Computed values

V3Sb4 (C2/m) was studied in PBEsol, where its K$_{0}$ equals 101 GPa. Ag2HgSiS4 (I-42m) was studied in r²SCAN, where its K$_{0}$ equals 63 GPa. Within r²SCAN, FeAlO4 (P21/c) is found to have a K$_{0}$ of 224 GPa. Pb23HgO24 (Amm2) was studied in r2SCAN+rVV10, where its K$_{0}$ equals 31 GPa. Within r²SCAN, ScZr$_{2}$N$_{3}$ (C2/m) is found to have a K$_{0}$ of 247 GPa. NdU$_{2}$Ni$_{9}$ (R$\bar{3}$m) was studied in r²SCAN, where its K$_{0}$ equals 156 GPa. ScRhAl$_{5}$ (P4/mmm) was studied in r²SCAN, where its K$_{0}$ equals 110 GPa. Sc$_{7}$Co$_{2}$Te$_{2}$ (Imm2) was studied in r²SCAN, where its K$_{0}$ equals 74 GPa. CdTi(BO$_{3}$)$_{2}$ (R$\bar{3}$) was studied in r²SCAN, where its K$_{0}$ equals 155 GPa. Within r²SCAN, Ca$_{8}$In$_{3}$ (P$\bar{1}$) is found to have a K$_{0}$ of 27 GPa. Within r²SCAN, Cd$_{2}$ZnTe$_{2}$Se (Imm2) is found to have a K$_{0}$ of 46 GPa. Fe7Ni5 (P4/mmm) was studied in r²SCAN, where its K$_{0}$ equals 188 GPa. Bi$_{3}$TeSe$_{3}$ (P2$_{1}$/m) was studied in r2SCAN+rVV10, where its K$_{0}$ equals 39 GPa. Within PBEsol, TbDy2Pd (Pnma) is found to have a K$_{0}$ of 57 GPa. Within r2SCAN+rVV10, Y5SbTe4 (I4/mmm) is found to have a K$_{0}$ of 65 GPa. Within r2SCAN+D4, LiAuI$_{4}$ (P2$_{1}$/c) is found to have a K$_{0}$ of 15 GPa. Within r²SCAN, zinc tantalate (Pbcn) is found to have a K$_{0}$ of 165 GPa. CaMgSb (P4/nmm) was studied in r2SCAN+rVV10, where its K$_{0}$ equals 45 GPa. Within r²SCAN, Sc$_{2}$SbS (Pnma) is found to have a K$_{0}$ of 83 GPa. SmCrTeO6 (P-31c) was studied in r2SCAN+U+rVV10, where its K$_{0}$ equals 162 GPa. ScCd$_{5}$ (Cmmm) was studied in r²SCAN, where its K$_{0}$ equals 65 GPa. Within r²SCAN, Ti2TaSi2 (P4/mbm) is found to have a K$_{0}$ of 175 GPa. CuMg2AlTe4 (I-42m) was studied in r2SCAN+rVV10, where its K$_{0}$ equals 47 GPa. Within r²SCAN, pseudowollastonite-type barium germanate (C2/c) is found to have a K$_{0}$ of 63 GPa.